With DFT-r2SCAN, we obtain for NbNi₃Se₄ in #215 an enthalpy of formation of -0.51 eV/atom.